Calculated properties

Q: What does PBEsol give for MgHg2 (I4/mmm)?
A: The shear modulus G is 15 GPa and the Young modulus is 42 GPa.

Q: What does r²SCAN give for Os2Al3 (I4/mmm)?
A: The shear modulus G is 131 GPa and the Young modulus is 328 GPa.

Task: estimate the r2SCAN+rVV10 result for tetragonal VTe (#129).
Answer: shear modulus G 18 GPa and Young modulus 43 GPa

Task: estimate the r²SCAN result for cubic TiFeCoGe (#216).
Answer: shear modulus G 108 GPa and Young modulus 270 GPa

Task: estimate the r²SCAN result for NiFeS4 (P21/c).
Answer: shear modulus G 101 GPa and Young modulus 235 GPa

Task: estimate the r²SCAN result for tetragonal NiMn2N2 (#139).
Answer: shear modulus G 104 GPa and Young modulus 262 GPa

Q: What does r2SCAN+rVV10 give for cubic Ca2AlNbO6 (#225)?
A: The shear modulus G is 115 GPa and the Young modulus is 289 GPa.

Task: estimate the r²SCAN result for Ce2Ni4AlSi3 (P-4m2).
Answer: shear modulus G 64 GPa and Young modulus 163 GPa

Task: estimate the r2SCAN+rVV10 result for orthorhombic Rb2Se5 (#19).
Answer: shear modulus G 8 GPa and Young modulus 22 GPa

Task: estimate the PBEsol result for tetragonal BaCu2O2 (#141).
Answer: shear modulus G 22 GPa and Young modulus 61 GPa

Q: What does r2SCAN+rVV10 give for Cu2GeSeS2 (Imm2)?
A: The shear modulus G is 34 GPa and the Young modulus is 89 GPa.

Task: estimate the r2SCAN+rVV10 result for SrPd3In2 (P6/mmm).
Answer: shear modulus G 48 GPa and Young modulus 124 GPa